Formula; Symmetry; Case; Theory; Substitution energy E_sub [eV]
MgPb3S4; C2/m; Ga substituting for Mg, 1 in 6; GGA-PBEsol; 2.39